Calculated properties

an O vacancy near the interface of amorphous Al2O3 on amorphous SiO2, 1.2 Å into the amorphous Al2O3 from interface 1
functional: HISS
remark: one site in one model; a metastable level in HSE06; a nearby site is lower; a lower state of another sort isn't counted; includes a wider rearrangement of the stack; a lower structure may be missing; the same calculation in HSE06 missed its lab check
+2/+1 CTL referenced to the VBM of amorphous Al2O3: 4.41 eV

unsaturated bond on a Si atom bonded to three other Si atoms, close to the interface of Al2O3 on Si(001), 0.6 Å into the silicon from its lower (001) interface with Al2O3 (interface 2)
functional: HSE06
remark: one site in one model; this method failed its lab check
0/-1 CTL referenced to the VBM of amorphous Al2O3: 4.19 eV
depth of the (0/-1) defect level below the conduction band edge of amorphous Al2O3: 1.25 eV

an O vacancy near the interface of amorphous Al2O3 on amorphous InGaZnO4, 2.4 Å into the amorphous InGaZnO4 from interface 1, at a site bonded to 2 Ga + 1 Zn
functional: HSE06
remark: one site in one model; one charge is only metastable; the glass itself may hold the carrier; a nearby site is lower; a lower state of another sort isn't counted; not converged with the cell's size; a lower structure may be missing; this method missed its lab check
+2/0 CTL referenced to the VBM of amorphous Al2O3: 2.25 eV
depth of the (+2/0) defect level below the conduction band edge of amorphous Al2O3: 3.19 eV

a Si dangling bond (backed by three C) near the interface of Al2O3 on 4H-SiC(0001), 0.9 Å into the 4H-SiC from interface 1, the Si face, (0001), of 4H-SiC against Al2O3
functional: HSE06
remark: one site in one model; this method failed its lab check
0/-1 CTL referenced to the VBM of amorphous Al2O3: 4.14 eV
depth of the (0/-1) defect level below the conduction band edge of amorphous Al2O3: 1.29 eV

extra H atom at an interstitial site near the amorphous Al2O3/amorphous InGaZn4O7 interface, 4.5 Å from interface 1 in a-Al2O3, bonded to 1 O for q = +1 and to 2 Al for q = -1
functional: HSE06
remark: one site in one model; one charge is only metastable; this method missed its lab check
+1/-1 CTL referenced to the VBM of amorphous Al2O3: 3.82 eV
depth of the (+1/-1) defect level below the conduction band edge of amorphous Al2O3: 1.62 eV

As_In near the Al2O3/In-terminated InAs(001) interface, 6.8 Å into the InAs from interface 1, the upper cation-terminated (001) face of InAs against Al2O3, at a site bonded to 4 As
functional: HSE06
remark: one site in one model; one charge is only metastable; this method missed its lab check
+1/0 CTL referenced to the VBM of amorphous Al2O3: 2.89 eV
depth of the (+1/0) defect level below the conduction band edge of amorphous Al2O3: 2.54 eV

V_As centre in the near-interface region of Al2O3 on cation-terminated In0.5Ga0.5As(001), in In0.5Ga0.5As, 7.9 Å from Al2O3/In0.5Ga0.5As interface 2, lower cation-terminated In0.5Ga0.5As(001) face, site coordinated by 2 Ga and 2 In
functional: HSE06
remark: one site in one model; one charge is only metastable; this method missed its lab check
+1/-1 CTL referenced to the VBM of amorphous Al2O3: 2.59 eV
depth of the (+1/-1) defect level below the conduction band edge of amorphous Al2O3: 2.85 eV
defect transition level (0/-1) above E_V of In0.5Ga0.5As: 0.65 eV
conduction band minimum of In0.5Ga0.5As minus the (0/-1) charge transition level: -0.13 eV
0/-1 CTL referenced to the VBM of amorphous Al2O3: 2.53 eV
depth of the (0/-1) defect level below the conduction band edge of amorphous Al2O3: 2.91 eV